r²SCAN+U predicts that Mo8O21 (C2) has a K_0 of 51 GPa.